compound; space group; system; method; result; measured
Gd3AlC; Pm-3m; +0.5% biaxial strain in the (001) plane; DFT-PBE; "density 6.989 g/cm³; mean distance to the nearest neighbour 2.677 Å; shortest distance from C to its first shell of neighbours 2.464 Å; longest distance from C to its first shell of neighbours 2.481 Å; strain normal to the (001) plane -0.212 %"; -
Mg5SSe3Te; Imm2; -; DFT-r2SCAN; "density 3.201 g/cm³; mean distance to the nearest neighbour 2.571 Å; lattice constant a 4.250 Å; lattice constant b 4.251 Å; lattice constant c 29.75 Å; mean distance from the Mg site to its 4 nearest neighbours 2.597 Å"; -
CaBi2O6; No. 136; -; DFT-PBE; "density 6.902 g/cm³; mean distance to the nearest neighbour 2.173 Å; lattice constant a 5.092 Å; lattice constant c 10.28 Å; mean distance from the Ca site to its 6 nearest neighbours 2.307 Å"; -
In3As2Sb; No. 156; -; DFT-PBE; "density 5.347 g/cm³; mean distance to the nearest neighbour 2.708 Å; lattice constant a 4.483 Å; lattice constant c 10.99 Å; mean distance from the In site to its 4 nearest neighbours 2.748 Å"; -
InGaPAs; C2; C2 order; DFT-PBE; "density 4.819 g/cm³; mean distance to the nearest neighbour 2.480 Å; lattice constant a 8.273 Å; lattice constant b 11.68 Å; lattice constant c 8.284 Å; β of the conventional cell 90.03 °"; -
PVS2Se2; No. 156; -; PBE+D3(BJ); "density 4.577 g/cm³; mean distance to the nearest neighbour 2.415 Å; lattice constant a 3.199 Å; lattice constant c 12.45 Å; mean distance from the P site to its 6 nearest neighbours 2.480 Å"; -
Li3Ga3NbO8; No. 166; -; DFT-PBE; "density 4.745 g/cm³; mean distance to the nearest neighbour 2.079 Å; lattice constant a 6.062 Å; lattice constant c 14.88 Å; mean distance from the Ga site to its 6 nearest neighbours 2.066 Å"; -
boron phosphide; No. 42; -; rVV10; "density 2.042 g/cm³; mean distance to the nearest neighbour 1.861 Å; lattice constant a 3.227 Å; lattice constant b 7.551 Å; lattice constant c 5.578 Å; shortest distance from B to another atom 1.861 Å"; BP (sphalerite, F-43m): density 2.97 g/cm³ (theoretical (X-ray) density)
Mn2Ni3Zn; No. 123; -; DFT-PBEsol; "density 8.324 g/cm³; mean distance to the nearest neighbour 2.470 Å; lattice constant a 2.859 Å; lattice constant c 17.15 Å; mean distance from the Mn site to its 12 nearest neighbours 2.603 Å"; -
gold; No. 225; -; DFT-PBEsol; "density 19.27 g/cm³; mean distance to the nearest neighbour 2.885 Å; lattice constant a 4.079 Å; mean distance from the Au site to its 12 nearest neighbours 2.885 Å"; density 19.3 g/cm³ (pure), a = 4.07 Å (cubic)
Sr2ScNbO6; No. 123; -; DFT-PBE; "density 5.011 g/cm³; mean distance to the nearest neighbour 2.145 Å; lattice constant a 4.069 Å; lattice constant c 8.187 Å; mean distance from the Sc site to its 6 nearest neighbours 2.075 Å"; -
ordered GaP0.25Sb0.75; No. 38; -; DFT-PBE; "density 5.073 g/cm³; mean distance to the nearest neighbour 2.547 Å; lattice constant a 4.273 Å; lattice constant b 8.550 Å; lattice constant c 12.10 Å; mean distance from the P site to its 4 nearest neighbours 2.493 Å"; -